{"compound": "monoclinic HfMoSn2Se8", "space_group": "C2/m, no. 12", "system": "isolated sheet, 2 layers thick", "method": "rVV10", "remark": "not the ground state; doubtful: the cells may differ in a second way, such as a distortion that only some of them made, so their differences needn't come from the stated change", "net spin moment [μB per atom]": 0.05}